* antiferrodistortive O₃SrTi, vanadium incorporated on the Ti sublattice, net spin 0 μB at charge +1 and 1 μB at charge 0: HSE06 (remark: depends on the cell's size; may include a distortion of the host itself; such energies were too low in their lab check) vertical emission energy if radiative (electron capture at charge +1) 0.23 eV, vertical photoionization energy (electron release from charge 0) 2.55 eV, vertical emission energy if radiative (hole capture at charge 0) 0.80 eV, vertical photoionization energy (hole release from charge +1) 3.13 eV
* zinc-blende GaAs (F-43m), Te migration by the vacancy mechanism, path: the lowest for long-range travel, on As's site, paired with a vacancy of As, charge -2: HSE06 (remark: a rival form or path lies close; the same calculation in r2SCAN missed its lab check) lowest principal value of the saddle's elastic dipole less the ground state's orientation average (positive if it expands the crystal) -20.0 eV, middle principal value of the saddle's elastic dipole less the ground state's orientation average (positive if it expands the crystal) 0.2 eV, highest principal value of the saddle's elastic dipole less the ground state's orientation average (positive if it expands the crystal) 6.4 eV
* aqueous first transition state of Si-C bond cleavage by anionic NH₂O⁻ in Si(OSiH₃)₂(OH)-CH₃, an OSG low-k cluster model, 3 further explicit waters, etchant at 1 mol/L, associative path; at this point: 2 Si-O bonds form and H transfer: ωB97M-V/SMD//B3LYP-D4 Si-C Wiberg bond order (bond to the leaving group) 0.76, intrinsic atomic orbital charge on the central Si 1.71 e, intrinsic atomic orbital charge on the leaving C -0.88 e
* interstitial O at the coincidence interface of Si-terminated NiSi2(111) with O-terminated α-quartz SiO2(0001), most stable site, one solute atom per 0.88 nm², matched at 7:4 surface cells, rotated by 19.1°, SiO2 strained by 2.4% and 2.4%: r2SCAN (remark: an idealized interface, with no sites tried inside the SiO2; the partner has distorted) shortest O-Si distance from the solute 1.65 Å, Bader charge of the O solute -1.68 e, Voronoi volume of the O solute 15.6 Å³